First-principles data

[PET-OMat-S+D3(BJ) (machine-learned potential)] triclinic AsHg₂I₂ (space group P-1): ΔEf = -0.34 eV atom⁻¹